{"compound": "Sn2MoO4", "space_group": "Pbam", "method": "r²SCAN+rVV10", "net spin moment [μ_B/atom]": 0.00}